MgPt2Sc (Fm-3m)
functional: r2SCAN meta-GGA
magnetization M: 0.00 μB per atom

Cd15PdTe15 (Pc)
functional: r2SCAN meta-GGA
formation energy: -0.53 eV per atom

C9Hf3SbTlZr7 (P-6m2)
functional: r2SCAN meta-GGA
elongation of the Wulff polyhedron: 1
Wulff shape flatness: 10.59
percentage of total facet area from the dominant form in the equilibrium morphology: 84 %
Wulff-averaged surface energy: 0.65 J m⁻²
Wulff crystal sphericity: 0.43

Al2CaO6Th (Pmma)
functional: G₀W₀@r²SCAN, before the exciton
calculated fundamental gap from G0W0 without electron–hole interaction: 6.98 eV